{"formula": "K3CoO2", "sg": "Pnma", "xc": "r2SCAN", "K 3p orbital occupancy per atom": 5.9, "DOS-weighted average of E − E_VBM over occupied K 3p states [eV]": -14.71, "Co 3d orbital occupancy per atom": 7.5, "DOS-weighted average of E − E_VBM over occupied Co 3d states [eV]": -1.66, "O 2p orbital occupancy per atom": 5.2, "DOS-weighted average of E − E_VBM over occupied O 2p states [eV]": -3.34}